Computed values

1. TiNbCrMnNi (P1): r2SCAN mean atomic volume 14.4 A^3/atom
2. Ti<sub>2</sub>FeNiPbSb (R3m): PBEsol (remark: the magnetic order is undecided) site magnetic moment (max.) 0.28 μB, spontaneous magnetization 0.00 T, absolute spin polarisation at the Fermi level 0.00 %, energy advantage of parallel spin alignment over the best alternative arrangement -2 meV per magnetic atom
3. HfZrO4 (Cmmm): r2SCAN+rVV10 theoretical density 7.31 g/cm³, cohesive energy 7.78 eV/atom
4. BiRhRuO6 (P21/c): r2SCAN+rVV10 theoretical density 8.13 g/cm³, energy relative to competing phases 47 meV per atom, cohesive energy 4.70 eV/atom, electronic DOS g(E<sub>F</sub>) 0.27 per eV per atom
5. YZrIrO<sub>6</sub> (Pca2<sub>1</sub>): HSE06 calculated band gap 1.61 eV
6. MgCN2 (I-42d): r2SCAN+rVV10 theoretical density 1.98 g/cm³, cohesive energy 5.46 eV/atom
7. CrZr<sub>2</sub>AsSe<sub>4</sub> (C2/m): r2SCAN+rVV10 theoretical density 5.69 g/cm³, energy relative to competing phases 63 meV per atom, cohesive energy 4.91 eV/atom, electronic DOS g(E<sub>F</sub>) 0.02 per eV per atom
8. Cu4FeTiO6 (Cm): r2SCAN+U theoretical density 5.47 g/cm³, energy relative to competing phases 39 meV per atom